Simulation summary

crystal  symmetry  system  theory  remark  result
AlN  -  pair made of Mg incorporated on the Al sublattice and a N-site vacancy, charge +1, spin 1/2, about Cs symmetry, nucleus: N with 4 Al at 1.84 to 1.92 Å, 1.84 Å from the atom with the most spin, mean of 2 alike  HSE  -  isotropic ¹⁴N hyperfine coupling a 4.62 MHz; axial ¹⁴N hyperfine coupling b (A∥ = a + 2b) 1.27 MHz; quadrupole coupling eQVzz/h of ¹⁴N 0.34 MHz; field-gradient asymmetry η 0.57; net spin on the atom (in its Voronoi cell) 0.025 electrons; net s spin on the atom (in its PAW sphere) 0.002 electrons
c-BN  -  pair made of C incorporated on the B sublattice and a H interstitial defect, charge +1, spin 1/2, about C3v symmetry, nucleus: N with 1 H at 1.04 Å and 3 B at 1.53 Å, 2.31 Å from the atom with the most spin  DD-PBE0 on HSE06 geometries  -  isotropic ¹⁴N hyperfine coupling a 35.4 MHz; axial ¹⁴N hyperfine coupling b (A∥ = a + 2b) 14.0 MHz; quadrupole coupling eQVzz/h of ¹⁴N 0.76 MHz; net spin on the atom (in its Voronoi cell) 0.195 electrons
wurtzite GaN  P63mc  B on Ga's site next to Mg on Ga's site, charge 0, spin 1/2, about C1 symmetry, nucleus: N with 3 Ga at 1.93 to 1.94 Å, with the most spin  HSE  -  isotropic ¹⁴N hyperfine coupling a 31.8 MHz; axial ¹⁴N hyperfine coupling b (A∥ = a + 2b) 37.9 MHz; quadrupole coupling eQVzz/h of ¹⁴N 4.55 MHz; field-gradient asymmetry η 0.05; net spin on the atom (in its Voronoi cell) 0.833 electrons; net s spin on the atom (in its PAW sphere) 0.022 electrons
β-Si3N4  -  Pd incorporated on the Si sublattice, charge +1, spin 1/2, about Cs symmetry, nucleus: N with 2 Si at 1.75 Å and 1 Pd at 1.83 Å, 1.83 Å from the atom with the most spin  r2SCAN on HSE06 geometries  in a test radical the isotropic part was over 25% off the all-electron value  isotropic ¹⁴N hyperfine coupling a 10.4 MHz; axial ¹⁴N hyperfine coupling b (A∥ = a + 2b) 9.27 MHz